short-circuited Rh/BaTiO3/Rh heterostructure (tetragonal P4mm film, all layers (001)-oriented), t_FE = 16 cation layers, TiO2 bottom termination, BaO top termination, fcc Rh strained to the FE lattice, sharp interfaces, single domain, P↑ (spontaneously flipped from P↓) / HSE06 band edges on the r2SCAN+rVV10 line-up (remark: this method missed its lab check) / electron barrier (interface that the polarization points away from) 0.87 eV / electron barrier (interface that the polarization points toward) 1.19 eV / hole barrier (interface that the polarization points away from) 2.47 eV / hole barrier (interface that the polarization points toward) 2.15 eV
(0001)-oriented α-Al2O3 with a hydroxylated surface (15.3 bridging OH sites/nm²), band of the bend of OH bonded to two Al (the 3rd highest in wavenumber of 4 such; 4 modes per cell) at the reacting site after the step O-H* + O-MoF5* → (O)2MoF4* + HF (earlier: MoF6 binds at O-H and loses F as HF), slab model with a cell area of 1.4 nm² / PBEsol (remark: not checked against measurements; the product may have lower forms; rough, from few k-points) / infrared intensity (per cell, summed over both in-plane directions) 860 km/mol
OH-covered Cu2O(100) (5.6 bridging OH per nm²), a model for native Cu oxide, WF6 adsorbed, 1.43 nm² periodic slab model / optB88-vdW//r2SCAN+rVV10 (remark: not checked against measurements) / molecular adsorption energy (negative if bound) -0.63 eV
Ge_Sn point defect in suspended monolayer SnO / rev-vdW-DF2 (remark: one charge is never the lowest in HSE06 (negative U); an unsure charge correction; such values missed their lab check) / transition level above valence band (+2/+1) 0.16 eV / transition level below conduction band (+2/+1) 2.89 eV / transition level relative to the vacuum level (+2/+1) -5.42 eV
Σ9 [1-10] (5 5 11)//(1 1 13) asymmetrical tilt boundary in FCC Ir / r²SCAN (remark: not checked against measurements) / work of separation 4.77 J/m²
gas-phase EI fragmentation pathway W(CF3)Cl5 + e⁻ → [WCl5]⁺ + CF3 + 2e⁻ / r2SCAN-D4//ωB97X-D3(BJ) (remark: not checked against measurements) / thermochemical threshold energy at 0 K 9.33 eV
Al-substituted TiO2 in the brookite phase (2 Al replacing Ti, 1 O vacancy, 16-f.u. cell), most stable configuration found, fully relaxed cell, P1 symmetry / r2SCAN+rVV10 (remark: not checked against measurements; the brookite cell's phonons weren't tested) / shortest lattice constant 5.110 Å / middle lattice constant 5.428 Å / longest lattice constant 9.130 Å / volume per formula unit 31.65 Å³ / largest displacement from an ideal site 0.35 Å
H_O in low-density a-InGaZnO4 (4.75 g/cm³), mean over 3 sites with 3 In around the site, Fermi level at the conduction band minimum, against ½O2 and ½H2 / HSE06 (remark: a learned potential made the glass; not checked against measurements; some of its traps are shallow in r2SCAN, and may ionise in a larger cell) / formation energy (charge -1) 4.04 eV